Calculated properties

TiNbC2 (R-3m, no. 166), N at the C position, 1/14 substitution | GGA-PBEsol | ΔE_sub: -1.7 eV
TiSnSe4 (P2/m, no. 10), Sb at the Sn position, 1/4 substitution | LDA | ΔE_sub: 0.3 eV